{"compound": "MoOF2(a) → MoF2(a) + O(a) on the Mo(321) facet", "method": "rev-vdW-DF2", "remark": "this method missed its lab check", "energy barrier for the surface reaction from the adsorbed initial state [eV]": 0.53}